HSE06 gives Ti3Te (Pm-3n, #223) a mean density of states in a window of roughly ±0.2 eV centred on E_F of 1.193 states/eV per atom.
PBEsol gives AuAg4CuSn4 (Pm, #6) (ε_biax = -1% in the (001) plane) (remark: doubtful) a mean density of states in a window of roughly ±0.2 eV centred on E_F of 0.328 states/eV per atom.
PBEsol+DMFT gives VZr2SSe5 (Cm) a largest screened d-shell local moment in the paramagnetic phase of 1.113 μB, a largest instantaneous d-shell magnetic moment of 2.013 μB and an effective mass enhancement of 1.802.
PBEsol gives ZrCoGe (Pnma, #62) (uniaxial strain ∥ [010]: -1%) a mean density of states in a window of roughly ±0.4 eV centred on E_F of 0.718 states/eV per atom, an E_strain of 0.825 meV/atom and a uniaxial stress (tension positive) of -1.845 GPa.
PBEsol gives ScCuOSe (R-3m, #166) an orientationally averaged effective hole mass (harmonic average) of 0.535 m_0.
HISS gives Sr2AlNbO6 (Fm-3m) (+1.5% biaxial strain in the (111) plane) a mean atomic volume of 11.9 Å³/atom.
PET-OMAD-S+D3(BJ) (machine-learned potential) predicts that ScSiTe3 (P-31m, #162) has a wavenumber of the lowest-lying optical phonon at the Brillouin zone centre (negative if imaginary) of 61.50 cm⁻¹.
HSE06 gives Mg3BN3 (P4/mmm, #123) a wavenumber of the lowest-lying optical phonon at the Brillouin zone centre (negative if imaginary) of 151.8 cm⁻¹.